DFT results

According to PET-MAD-S 1.6 (machine-learned potential), orthorhombic MgZnSe2 [No. 26] has a Hill shear modulus of 21.72 GPa, an E_VRH of 57.40 GPa, a Poisson's ratio (Voigt–Reuss–Hill average) of 0.321, a longitudinal wave velocity of the polycrystalline aggregate of 4.436 km/s, a transverse sound velocity v_t of the polycrystalline aggregate of 2.277 km/s and a Debye temperature (elastic) of 261.3 K.

At the rVV10 level, NbReSeTe3 [P3m1] (remark: doubtful: two programs disagree under rVV10) shows a magnetization M of 0.04 μ_B/atom.

At the MACE-MPA-0 (machine-learned potential) level, Hg2GeTe4 [I-42m] shows an E_f of -0.12 eV per atom.

According to DFT (r2SCAN), tetragonal CaAg2SiTe4 [No. 121] has an electron effective mass m* of 0.23 m_0.

According to GFN1-xTB (tight binding), orthorhombic In2Ga2AlP5 [No. 44] has a ΔE_mix vs. Imm2 Ga4AlP5 and Imm2 In4AlP5 of -95.11 meV per atom.

At the hybrid DFT (HSE06) level, α-tantalum hemicarbide [No. 164] (+2.4% shear strain between [11-20] and [1-100]) shows a lowest zone-center optical phonon frequency (negative if imaginary) of 126.4 cm^-1.

At the DFT (r2SCAN) level, Hf2Pd [I4/mmm] (remark: without LO-TO splitting) shows a highest optical phonon frequency at Γ of 174 cm^-1.

According to MACE-MPA-0 (machine-learned potential), tetragonal TaNbCo6 [No. 123] has a lowest zone-center optical phonon frequency (negative if imaginary) of 121.1 cm^-1.

According to hybrid DFT (HSE06), trigonal TaNbSi2C4 [No. 156] (-1.5% biaxial strain in the (10-10) plane) has a theoretical band-gap energy of 0.00 eV.

At the hybrid DFT (HSE06) level, tetragonal AlY2Sc [No. 123] (remark: without LO-TO splitting) shows a highest optical phonon frequency at Γ of 232 cm^-1.

At the PET-OMAD-S (machine-learned potential) level, tetragonal CaZnSn [No. 129] shows an E_f of -0.51 eV per atom.

At the evGW0@r²SCAN level, tetragonal SrCaMo2O8 [No. 82] shows a theoretical band-gap energy of 6.14 eV.